First-principles data

Calculations on holes in Ge2SeS (#11) with HSE06 + SOC yield a thermopower at 600 K for a doping level of 1e+18 cm⁻³ of 655 uV/K, a thermopower at 600 K for a doping level of 1e+19 cm⁻³ of 457 uV/K, a thermopower at 600 K for a doping level of 1e+20 cm⁻³ of 265 uV/K and a thermopower at 600 K for a doping level of 1e+21 cm⁻³ of 98 uV/K.
Calculations on holes in Ag2Sc2TiS6 (#162) with HSE06 + SOC yield a thermopower at room temperature for a doping level of 1e+18 cm⁻³ of 447 uV/K, a thermopower at room temperature for a doping level of 1e+19 cm⁻³ of 262 uV/K, a thermopower at room temperature for a doping level of 1e+20 cm⁻³ of 127 uV/K and a thermopower at room temperature for a doping level of 1e+21 cm⁻³ of 69 uV/K.
Calculations on Ca4EuO(BO3)3 (Cm) with r2SCAN and HSE06 yield a C44 of 29.4 GPa, a C55 of 43.5 GPa, a C66 of 49.1 GPa, a C15 of 0.0 GPa, a C25 of -1.7 GPa and a C35 of 3.3 GPa.
With r2SCAN+rVV10, we obtain for Janus SnSeS (P3m1) an isochoric specific heat capacity (298 K) of 0.305 J/(g K).